DFT results

Formula	Symmetry	Method	Remark	Result
P3SmZn3	P63/mmc	r2SCAN	4f levels left out	band gap pressure coefficient -30.8 meV/GPa; theoretical derivative of the band gap with respect to ln V 2.51 eV; theoretical derivative of the smallest direct gap with respect to ln V 0.42 eV; bulk modulus −V(∂P/∂V) 81.5 GPa
rhombohedral Al$_3$Ba$_3$As$_5$	R$\bar{3}$c, No. 167	r2SCAN+rVV10	-	band gap pressure coefficient -26.7 meV/GPa; theoretical derivative of the band gap with respect to ln V 1.07 eV; theoretical derivative of the smallest direct gap with respect to ln V 0.82 eV; bulk modulus −V(∂P/∂V) 40.2 GPa
CsC2N5	C2/c	r2SCAN	-	band gap pressure coefficient -132 meV/GPa; theoretical derivative of the band gap with respect to ln V 1.77 eV; theoretical derivative of the smallest direct gap with respect to ln V 1.77 eV; bulk modulus −V(∂P/∂V) 13.4 GPa
ScGaO3	R-3	r2SCAN	-	band gap pressure coefficient 20.4 meV/GPa; theoretical derivative of the band gap with respect to ln V -4.23 eV; theoretical derivative of the smallest direct gap with respect to ln V -4.11 eV; bulk modulus −V(∂P/∂V) 208 GPa
Ag2MgCr2O8	Amm2	r2SCAN	-	band gap pressure coefficient -57.9 meV/GPa; theoretical derivative of the band gap with respect to ln V 3.67 eV; theoretical derivative of the smallest direct gap with respect to ln V 2.34 eV; bulk modulus −V(∂P/∂V) 63.5 GPa
orthorhombic Cd$_2$MgSe$_3$	Imm2, No. 44	r2SCAN+rVV10	-	band gap pressure coefficient 54.7 meV/GPa; theoretical derivative of the band gap with respect to ln V -2.88 eV; theoretical derivative of the smallest direct gap with respect to ln V -2.88 eV; bulk modulus −V(∂P/∂V) 52.7 GPa
tetragonal BiYO$_4$	I4$_1$/a, No. 88	r2SCAN	-	band gap pressure coefficient 14.6 meV/GPa; theoretical derivative of the band gap with respect to ln V -1.94 eV; theoretical derivative of the smallest direct gap with respect to ln V -2.22 eV; bulk modulus −V(∂P/∂V) 133 GPa
tetragonal FeNiTeO$_6$	P4$_2$nm, No. 102	r2SCAN+U	-	band gap pressure coefficient -4.5 meV/GPa; theoretical derivative of the band gap with respect to ln V 0.82 eV; theoretical derivative of the smallest direct gap with respect to ln V 1.16 eV; slope of ln(magnetic moment) vs. ln(volume) 0.32; bulk modulus −V(∂P/∂V) 183 GPa
tetragonal MoGd$_2$O$_6$	I$\bar{4}$2m, No. 121	r2SCAN	-	band gap pressure coefficient -13.2 meV/GPa; theoretical derivative of the band gap with respect to ln V 1.66 eV; theoretical derivative of the smallest direct gap with respect to ln V 1.98 eV; slope of ln(magnetic moment) vs. ln(volume) 0.02; bulk modulus −V(∂P/∂V) 126 GPa
Cu2HgSiTe2Se2	Fmm2	r2SCAN+rVV10	-	band gap pressure coefficient 15.7 meV/GPa; theoretical derivative of the band gap with respect to ln V -0.96 eV; theoretical derivative of the smallest direct gap with respect to ln V -1.76 eV; bulk modulus −V(∂P/∂V) 61.0 GPa
monoclinic magnesium germanium nitride	Cm, No. 8	r2SCAN	-	band gap pressure coefficient 38.2 meV/GPa; theoretical derivative of the band gap with respect to ln V -6.10 eV; theoretical derivative of the smallest direct gap with respect to ln V -6.12 eV; bulk modulus −V(∂P/∂V) 160 GPa
C12H24Ca2CoN6O24	P-1	r2SCAN+U+rVV10	-	band gap pressure coefficient -58.5 meV/GPa; theoretical derivative of the band gap with respect to ln V 1.46 eV; theoretical derivative of the smallest direct gap with respect to ln V 1.45 eV; bulk modulus −V(∂P/∂V) 24.9 GPa